According to DFT (r2SCAN), YCo2Ge2 (I4/mmm, #139) (without spin polarization) has an E_f of -0.55 eV/atom.